Simulation summary

With r2SCAN, we obtain for HfZn8 (I4/mmm) a mean Bader charge (Hf) of 1.30 e and a mean Bader charge (Zn) of -0.16 e.
Calculations on Zr4ZnSnC2 (P-6m2) with r2SCAN yield a mean Bader charge (Zr) of 1.62 e, a mean Bader charge (Zn) of -1.07 e, a mean Bader charge (Sn) of -0.98 e and a mean Bader charge (C) of -2.21 e.
With r2SCAN+rVV10, we obtain for Ba2CdThS5 (Cmc21) a mean Bader charge (Ba) of 1.49 e, a mean Bader charge (Cd) of 0.88 e, a mean Bader charge (Th) of 2.35 e and a mean Bader charge (S) of -1.24 e.
With r2SCAN, we obtain for CrRh12Ir3 (P4/mmm) a mean Bader charge (Cr) of 1.01 e, a mean Bader charge (Rh) of -0.04 e and a mean Bader charge (Ir) of -0.18 e.